First-principles data

lithium rhodium gallium oxide (LiRh$_{4}$GaO$_{8}$) (space group F$\bar{4}$3m, cubic), neutral Rh-on-Ga antisite, 56-atom simulation cell, with respect to the elemental phases; HSE06 hybrid DFT (remark: doubtful: it includes the strain energy of another functional's geometry); formation energy E$_{f}$ 4.6 eV
La-Y-Ni compound La$_{3}$YNi$_{8}$ (space group Cm, monoclinic), neutral missing Ni atom (site 1 of 4), 36-atom simulation cell, with respect to the elemental phases; BEEF-vdW (remark: doubtful: it includes the strain energy of another functional's geometry); formation energy E$_{f}$ 1.8 eV
HfZrGe$_{2}$As$_{2}$ (space group P4mm, tetragonal), neutral missing As atom (5-fold site), 24-atom simulation cell, with respect to the elemental phases; SevenNet-0 (machine-learned potential); formation energy E$_{f}$ 2.0 eV
lithium calcium arsenide (LiCaAs) (space group P4/nmm, tetragonal), neutral As-on-Li antisite, 24-atom simulation cell, with respect to the elemental phases; DFT (PBEsol); formation energy E$_{f}$ 2.3 eV
Hf$_{3}$ZrS$_{5}$Te$_{3}$ (space group P3m1, trigonal), neutral interstitial S, 48-atom simulation cell, with respect to the elemental phases; rVV10; formation energy E$_{f}$ 1.1 eV
magnesium cadmium zinc telluride (MgCd$_{2}$Zn$_{3}$Te$_{6}$) (space group Pmm2, orthorhombic), neutral missing Zn atom (site 3 of 3), 24-atom simulation cell, with respect to the elemental phases; WC (remark: doubtful: it includes the strain energy of another functional's geometry); formation energy E$_{f}$ 2.4 eV
Zr$_{5}$Si$_{2}$As (space group Fmmm, orthorhombic), neutral missing As atom, 32-atom simulation cell, with respect to the elemental phases; r2SCAN meta-GGA; formation energy E$_{f}$ 5.7 eV
Ba5TaN4F2 (space group Amm2), neutral Ba vacancy (4-fold site), 36-atom cell, from the pure elements; r2SCAN+SOC (remark: doubtful: it includes the strain energy of another functional's geometry); formation energy E$_{f}$ 0.9 eV
CaSnN2 (calcium tin nitride) (space group I-42d, #122), neutral native Sn interstitial (Sn_i), 32 atoms per supercell, pure elements as reference; HSE06 hybrid DFT (remark: doubtful: it includes the strain energy of another functional's geometry); formation energy E$_{f}$ 5.9 eV
zirconium gallium selenide (ZrGaSe) (space group P4/nmm, tetragonal), neutral interstitial Ga, 24-atom simulation cell, with respect to the elemental phases; r2SCAN-L (remark: doubtful: it includes the strain energy of another functional's geometry); formation energy E$_{f}$ 0.9 eV
MgRh2Al (space group Fm-3m), neutral C interstitial, 32-atom cell, from the pure elements; MACE-MPA-0 (machine-learned potential); formation energy E$_{f}$ 2.4 eV
La-Ir-Cu compound La$_{2}$Ir$_{2}$Cu (space group C2/m, monoclinic), neutral missing Cu atom, 30-atom simulation cell, with respect to the elemental phases; r2SCAN+SOC (remark: doubtful: it includes the strain energy of another functional's geometry); formation energy E$_{f}$ 1.1 eV
inverse perovskite La$_{3}$InO, neutral missing La atom, 40-atom simulation cell, with respect to the elemental phases; vdW-DF2 (remark: doubtful: it includes the strain energy of another functional's geometry); formation energy E$_{f}$ 0.7 eV
platinum silver fluoride (PtAgF$_{6}$) (space group R$\bar{3}$, rhombohedral), neutral missing Pt atom, 32-atom simulation cell, with respect to the elemental phases; DFT-LDA; formation energy E$_{f}$ 6.6 eV
double perovskite cesium sodium bismuth chloride, neutral missing Cl atom, 30-atom simulation cell, with respect to the elemental phases; DFT-LDA (remark: doubtful: it includes the strain energy of another functional's geometry); formation energy E$_{f}$ 3.2 eV
vanadium silver telluride (V$_{4}$AgTe$_{8}$) (space group I$\bar{4}$m2, tetragonal), neutral missing Te atom (4-fold site), 26-atom simulation cell, with respect to the elemental phases; r2SCAN meta-GGA; formation energy E$_{f}$ 1.5 eV
SrCaSSe (space group R3m), neutral Sr vacancy, 28-atom cell, from the pure elements; DFT-LDA (remark: doubtful: it includes the strain energy of another functional's geometry); formation energy E$_{f}$ 7.2 eV
Ti-Ga compound Ti$_{2}$Ga (space group I4/mmm, tetragonal), neutral Ti-on-Ga antisite, Ga-rich environment, 27 atoms per supercell; PET-OMat-S (machine-learned potential); formation energy E$_{f}$ 1.8 eV
HfTi2TaN4 (space group Pmm2), neutral Ti-on-Ta antisite, 32-atom cell, from the pure elements; DFT (PBEsol); formation energy E$_{f}$ -1.0 eV
InGa$_{2}$N$_{2}$As (space group P3m1, trigonal), neutral In-on-As antisite, 24-atom simulation cell, with respect to the elemental phases; optB88-vdW (remark: doubtful: it includes the strain energy of another functional's geometry); formation energy E$_{f}$ 1.5 eV
Sr-Au-Zn-Sn compound Sr$_{2}$AuZn$_{4}$Sn$_{3}$ (space group P$\bar{4}$m2, tetragonal), neutral missing Sr atom, 30-atom simulation cell, with respect to the elemental phases; r2SCAN+SOC (remark: doubtful: it includes the strain energy of another functional's geometry); formation energy E$_{f}$ 3.1 eV
gallium aluminum antimonide (Ga$_{3}$AlSb$_{4}$) (space group C222$_{1}$, orthorhombic), neutral Ga-on-Sb antisite (next to 2 Al and 2 Ga), 32-atom simulation cell, with respect to the elemental phases; DFT-LDA (remark: doubtful: it includes the strain energy of another functional's geometry); formation energy E$_{f}$ 1.6 eV
cadmium mercury zinc sulfide (Cd$_{2}$HgZnS$_{4}$) (space group Pmm2, orthorhombic), neutral Zn-on-Cd antisite, 32-atom simulation cell, with respect to the elemental phases; PET-OMAD-S (machine-learned potential); formation energy E$_{f}$ -0.3 eV
cesium lutetium silver chloride (Cs$_{2}$LuAgCl$_{6}$) (space group Fm$\bar{3}$m, cubic), neutral Cs-on-Ag antisite, 40-atom simulation cell, with respect to the elemental phases; r2SCAN meta-GGA; formation energy E$_{f}$ -1.6 eV
NiAgCu6 (space group Pm), neutral B interstitial, 32-atom cell, from the pure elements; r2SCAN+rVV10 (remark: doubtful: it includes the strain energy of another functional's geometry); formation energy E$_{f}$ 0.8 eV
Ni4Ga3Ge (space group R3), neutral N interstitial, 32-atom cell, from the pure elements; DFT (PBEsol); formation energy E$_{f}$ 2.9 eV
CsLaTe2 (space group R-3m), neutral La vacancy, 28-atom cell, from the pure elements; r2SCAN+D3(BJ)-ATM; formation energy E$_{f}$ 8.3 eV
lanthanum yttrium oxide (LaY$_{3}$O$_{6}$) (space group R3, rhombohedral), neutral interstitial Li atom, 30-atom simulation cell, with respect to the elemental phases; MACE-MPA-0 (machine-learned potential); formation energy E$_{f}$ 0.3 eV
lanthanum rhodium germanide (La$_{8}$RhGe$_{5}$) (space group I$\bar{4}$, tetragonal), neutral interstitial N atom, 28-atom simulation cell, with respect to the elemental phases; DFT (PBEsol); formation energy E$_{f}$ -1.8 eV
Hf$_{2}$Pt$_{2}$Se$_{5}$Te$_{3}$ (space group Pm, monoclinic), neutral missing Te atom (site 3 of 3), 24-atom simulation cell, with respect to the elemental phases; r2SCAN+D3(BJ)+SOC (remark: doubtful: it includes the strain energy of another functional's geometry); formation energy E$_{f}$ 1.8 eV
yttrium scandium indium nitride (YSc$_{6}$InN$_{8}$) (space group R3m, rhombohedral), neutral In-on-Sc antisite (site 3 of 6), 48-atom simulation cell, with respect to the elemental phases; HSE06 hybrid DFT (remark: doubtful: it includes the strain energy of another functional's geometry); formation energy E$_{f}$ 4.9 eV
ZnGa2SnN4 (space group I-4), neutral Sn-on-Ga antisite (site 1 of 2), 40-atom cell, from the pure elements; SevenNet-l3i5 (machine-learned potential); formation energy E$_{f}$ 1.5 eV